[spin-polarized r2SCAN+rVV10 on geometries relaxed without spin] shorted capacitor of polar (Pca21) Hf0.5Zr0.5O2 (001) on Ti-ended TiN(111) and under Ta(110), 8 cation planes thick, ordered alloy, rock-salt TiN and bcc Ta strained to fit the film, abrupt single-domain model, polarization counted from cubic fluorite, polarized away from the top interface (remark: the same calculation in HSE06 missed its lab check; the film became distorted at an interface): electron injection barrier at the electrode from which the polarization points away = 1.04 eV, n-type Schottky barrier with polarisation pointing towards the interface = 0.38 eV, EF − EV at the interface that the polarisation points away from = 3.53 eV, hole Schottky barrier height with polarization pointing toward the interface = 4.19 eV
[r2SCAN+rVV10 on r2SCAN geometries] InP (indium phosphide) in F-43m, no. 216, brittle cleavage parallel to the (111) crystallographic plane, cut between atomic planes 2.56 Å apart, with In outermost on one side and P on the other (remark: not checked against measurements; may depend on the slab's thickness): relaxed work of separation W_sep in the 1×1 surface cell (both surfaces combined) = 2.82 J m-2, ideal work of separation W_sep to create two unrelaxed surfaces = 2.85 J m-2
[r2SCAN+rVV10] a parallel bilayer of WGe2N4 in AbBcBbA BcCaCcB stacking, sites lettered from the bottom, anions in capitals: interlayer distance between facing atomic planes = 2.846 Å, interlayer shear mode of rigid layers = 15.9 cm⁻¹, layer-breathing phonon frequency with the layers treated as rigid = 26.2 cm⁻¹
[harmonic transition-state theory on RPBE//rev-vdW-DF2] the reaction Mo(NH)I* → MoI* + NH* on Mo/N-terminated β-Mo2N(001) (remark: the program warned about an electronic state; a lower path, on which other bonds change too, may exist): log10 of the forward rate constant in s⁻¹ at 200 °C = -4.0, log10 of the forward rate constant in s⁻¹ at 300 °C = -1.1, log10 of the forward rate constant in s⁻¹ at 400 °C = 0.9
[rev-vdW-DF2//r2SCAN+rVV10] m-ZrO2(-111) fluorinated to 18.0 F per nm², ligand transfer F* + TiCl4 → Cl* + TiFCl3, which hands Cl to a top Zr atom (originally bonded to 5 F and 3 O; already with 2 Cl in place of as many F), 1.33 nm² cell (remark: not checked against measurements; other bonds change too; the ligand ends on another atom; the starting surface has a lower form; the surface is metastable, as it has a lower form): reaction energy from the separated reactants to the separated products = 0.25 eV
[PBEsol on r2SCAN+rVV10 geometries] a free-standing (111) film of 6 cation layers cut from cubic (fluorite, Fm-3m) CeO2, 1×2 cell, bare, doped with 2 Y for Ce and 1 O vacancy per 102 Å² cell, dopants in the middle layers (remark: not checked against measurements): solution energy (taking up bixbyite Y2O3 and giving off fluorite CeO2) = 0.358 eV per Y, doping-induced change in vacuum-level offset (absolute value) = 0.10 eV
[DFT-r2SCAN] amorphous indium gallium zinc oxide with an atomic ratio of In:Ga:Zn = 3:2:1, Ga atom (neighbours O at 1.83, 1.83, 1.84 and 1.88 Å; nearest metal Ga at 2.91 Å), defect-free, quenched sample 3 (remark: not checked against measurements; a learned potential made the glass): initial-state Ga 1s binding energy relative to the average for gallium in the defect-free film = -0.07 eV
[DFT-r2SCAN] cubic yttrium oxide in Ia-3, no. 206, Ge–Hf complex (Ge_Y–Hf_Y), charge -2, on the Y site with 6 O at 2.28 Å and the Y site with 6 O at 2.25 to 2.33 Å: O Bader charge (one atom, 4.7 Å from the defect center) = -1.47 e, Y Bader charge (one atom, 4.8 Å from the defect center) = 2.14 e, Y Bader charge (one atom, 5.4 Å from the defect center) = 2.19 e
[r2SCAN-D4/SMD//B3LYP-D4 with no outer waters] aqueous-phase complex formation equilibrium [Mn(H2O)6]³⁺ + NO3⁻ ⇄ [Mn(HNO3)(OH)(H2O)4]²⁺ + H2O, ligand, in any protonation state: nitrate (remark: the same calculation in ωB97M-V/SMD missed its lab check; the method's mean absolute error on like measurements is 10.1 log units): log10 of the complex formation constant at 25 °C = 6.9
[DLPNO-CCSD(T)/CBS//B3LYP-D4 plus ωB97M-V/SMD solvation] Si-C bond breaking by acid hydrolysis (H3O⁺, aqueous) in the Si(OH)3-CH3 cluster model of a low-dielectric-constant organosilicate, 2 further explicit waters, etchant at 1 mol/L, dissociative path (remark: this method missed its lab check; the change with temperature is unreliable; probably too high, as the hydronium must stay beside the bond): log10 of the per-bond transition state theory rate in s⁻¹ at 80 °C in 1 M etchant = -13.8, log10 of the per-bond transition state theory rate in s⁻¹ at 160 °C in 1 M etchant = -10.3
[binary-encounter-Bethe (BEB) theory on G0W0 levels//ωB97X-D3(BJ)] gaseous Rh(PF3)2, name: bis(trifluorophosphine)rhodium (remark: not checked against measurements): maximum total electron ionization cross section σ_max = 18.8 Å², peak position of the electron-impact ionization cross section = 97 eV
[DD-PBE0] F on O's site in amorphous In-Ga oxide (In:Ga = 1:1), at an O site originally bonded to Ga at 1.84 Å, Ga at 1.84 Å, In at 2.18 Å, Fermi level at the conduction band minimum, against ½F2 and ½O2 (remark: a learned potential made the glass; not checked against measurements; one site in one model; includes a lasting rearrangement of the glass): E_f (q = +1) = 0.00 eV
[r2SCAN+rVV10//rev-vdW-DF2] *CHCHO → *CHCO + *H over Rh(100) (remark: not checked against measurements): ΔE of reaction with adsorbates at infinite separation = -0.09 eV
[DD-RSH-CAM] alpha-arsenic telluride in C2/m, no. 12, C interstitial (C_i) (remark: this charge state isn't settled): distance between C and its nearest neighbor As in the -2 charge state = 1.95 Å
[rev-vdW-DF2] cluster of 6 Al atoms on the clean rutile TiO2(110) surface, lowest form found, unreacted with the surface (remark: the same calculation in r2SCAN+rVV10 missed its lab check; a much lower form counts as reacted only by a slightly stretched bond; rests on an intact structure that is metastable against reacting with the surface; depends on the slab's thickness): formation energy per atom with respect to bulk metal = -0.21 eV, mean adsorption energy per atom relative to free atoms (positive = exothermic) = 3.56 eV
[DFT-r2SCAN] amorphous In-Ga-O with In:Ga = 1:5, O atom (bonded to 1 In and 2 Ga; 3.20 Å from the defect) at interstitial H (charge +1; as a hydroxyl; nearest metals Ga at 2.4 Å, Ga at 2.5 Å, Ga at 2.9 Å, In at 3.0 Å and Ga at 3.1 Å) (remark: not checked against measurements; a learned potential made the glass; includes a lasting rearrangement of the glass; without the cell's charged background, about 0.2 eV higher per unit of positive charge; with the core hole its sign may differ): initial-state O 1s binding energy relative to the average for oxygen in the defect-free film = -0.16 eV, initial-state O 1s core-level binding energy shift relative to the same atom in the defect-free structure = 0.06 eV
[DLPNO-CCSD(T)/CBS//B3LYP-D4 plus ωB97M-V/SMD solvation] aqueous cleavage of the Ga-N bond of [Ga(OH)3-NH2]⁻ (a cluster model of GaN in an alkali) by F⁻, 3 further explicit waters, etchant at 1 mol/L, a path on which the metal first binds the new group (remark: this method missed its lab check; the change with temperature is unreliable; continuum solvation is poor at so high a charge; the metal has fewer neighbors than in many solids, so may react far more easily than its film; the metal may hold too few waters; ωB97M-V's barriers on metals are below measured ones): log10 of the per-bond transition state theory rate in s⁻¹ at 80 °C in 1 M etchant = 1.3
[RPBE on r2SCAN geometries] Mo in Im-3m, dissolved Ca (remark: the same calculation in r2SCAN missed its lab check on differences between solutes): equilibrium activation enthalpy of vacancy-assisted diffusion, with its most stable site as the zero of energy = 3.70 eV
[r2SCAN+rVV10] polar Pca2₁ phase of Hf0.5Zr0.5O2 with 3.12 cat.% Sr and compensating vacancies on 1.56% of O sites, clamped to the polar phase's (111) plane at +2% biaxial strain, in its own lowest orientation, one quasi-random Zr16Hf15SrO63 cell: effective coordination number around O = 3.3, mean interatomic distance from O to its bonded neighbors = 2.146 Å
[DD-r2SCAN] ordered Hf0.5Zr0.5O2 in Pc, no. 7, vacancy–vacancy complex (V_O–V_Zr), on the O site with 2 Hf + 1 Zr neighbours at a mean 2.11 Å, net spin 0 μB at charge +2 and 1 μB at charge +1, in a metastable form at charge +2 (remark: a lower electronic state was found; the host also self-traps holes; such values missed their lab check): vertical photoionisation energy for hole release from charge state +2 = 5.53 eV
[RPBE ΔSCF on r2SCAN+rVV10 geometries] O-covered W(110) (0.50 ML, threefold sites, 2×1), C atom (in C2H6N; bonded to 3 H and N; one of 2 alike) of the adsorbed product of the step SiMe3(NMe2) → SiMe3* + NMe2*, coverage 0.88 per nm² (remark: not checked against measurements; the product may have lower forms): core-level C 1s binding-energy shift (relative to C bonded to 3 H and N in gaseous SiMe3(NMe2), after adding the adsorbate-free surface's work function) = -1.00 eV
[DFT-r2SCAN] hcp Ru (11-23)[1-100] symmetrical tilt grain boundary containing Ag, 1.21 solute atoms per nm² (remark: this method missed its lab check): segregation energy at the most favorable segregation site, referenced to the lowest-energy bulk Ru site (negative means segregation is favorable) = -1.25 eV
[r2SCAN+rVV10] α-cristobalite SiO2(101) surface with 4.9 single silanol groups per nm², band of the antisymmetric deformation of CH3 bonded to N (mixed with the umbrella of CH3 bonded to N; 12 modes per cell) at the reacting site after the step La-O-H* + Hf(NMe2)4 → La-O-Hf(NMe2)3* + HNMe2 (earlier: LaCp3 binds at O-H and loses Cp as CpH, then H2O replaces the grafted group's Cp with OH, releasing CpH (twice)), 1.6 nm² cell (remark: such values missed their lab check in r2SCAN+rVV10; other bonds also changed, which the equation doesn't show; the product may have lower forms): position of the band's lowest-lying mode in the harmonic approximation = 1448 cm⁻¹, harmonic wavenumber of the highest mode in the band = 1513 cm⁻¹, harmonic vibrational wavenumber for light polarised along the surface normal = 1477 cm⁻¹, harmonic vibrational wavenumber for polarisation in the surface plane = 1482 cm⁻¹
[DFT-r2SCAN] amorphous In-Ga-Zn oxide (In:Ga:Zn = 2:1:3), Zn atom (bonded to 4 O; 3.72 Å from the defect) at interstitial H (charge +1; as a hydroxyl; nearest metals Zn at 2.2 Å, Zn at 2.4 Å, Zn at 2.4 Å, Zn at 2.5 Å and Zn at 3.2 Å) (remark: such values missed their lab check; a learned potential made the glass; includes a lasting rearrangement of the glass): ⁶⁷Zn C_Q = 22.0 MHz, ηQ = 0.81
[DFT-r2SCAN] Be_Ta substitutional defect in amorphous Ru37Ta37N26, mean over sites (remark: not checked against measurements; a learned potential made the glass; only 1 site gave a value; sites were chosen for an easy hop of the host's atom): hopping barrier to a neighbouring vacant Ta site = 0.05 eV
[RPBE on rescaled rev-vdW-DF2 geometries] atomic O on the Si/Ti-terminated C54-TiSi2(131) surface, axes a < b < c, 1.4 O atoms/nm², most stable site (remark: the same calculation in rev-vdW-DF2 missed its lab check on pure metals): adsorption energy of O relative to H2O(g) − H2(g) (negative = exothermic) = -1.53 eV
[DFT-r2SCAN] Ru2Al3 in I4/mmm, no. 139, Ti diffusing by the vacancy mechanism, on Al's site, paired with a vacancy of Al (remark: this method missed its lab check; a lower, disordered structure isn't counted; an upper bound): Q at fixed vacancy concentration = 1.06 eV
[DFT-r2SCAN] 3C-silicon carbide, O–H complex (O_C–H_i), 3C polytype, charge +1, C2v symmetry, atom: the defect's O, with 2 Si and 1 H as neighbours: largest eigenvalue of the on-site force-constant matrix (all other atoms held fixed) = 31.2 eV/Å², on-site force constant along the intermediate principal axis (all other atoms fixed) = 14.0 eV/Å², lowest eigenvalue of the single-atom Hessian (all other atoms frozen) = 6.20 eV/Å²
[r2SCAN on HSE06 geometries] monoclinic hafnium oxide, Al–W complex (Al_Hf–W_Hf), charge 0, spin 1/2, about C1 symmetry, nucleus: O with 1 W at 1.99 Å and 2 Hf at 2.09 to 2.15 Å, 1.99 Å from the atom with the most spin (remark: in a test radical the isotropic part was over 25% off the all-electron value): isotropic ¹⁷O hyperfine constant A_iso = -4.25 MHz, ¹⁷O anisotropic hfi parameter (A∥ − a)/2 = -4.52 MHz
[DFT-r2SCAN] wurtzite GaN in P63mc, Na on Ga's site, charge +1, C3v symmetry (remark: the ground state's spin is unsure): ⟨d(Na–N)⟩ over 4 N neighbors of the defect Na = 2.218 Å, net spin magnetic moment = 3 Bohr magnetons
[LAK on r2SCAN geometries] P63mc phase of ZnO incorporating 1.2×10²¹ Bi atoms per cm³ in place of 2.78% of its Zn atoms, periodic array of neutral dopants, at the undoped r2SCAN lattice, no spin-orbit coupling (remark: not checked against measurements): impurity scattering potential for electrons (rms matrix element times cell volume) at q = 0.60 Å⁻¹ and 1.05 eV from the conduction band edge = 150 eV Å³
[optB88-vdW//rev-vdW-DF2] H2O* on hfac-precovered Ir(211) (1.6 hfac/nm²), 1.82 nm² cell, hfac: hexafluoroacetylacetonate (remark: the same calculation in rev-vdW-DF2 missed its lab check on clean surfaces; the clean surface's cell may differ in width): shift in adsorption energy vs. the clean surface (positive if weaker) = -0.32 eV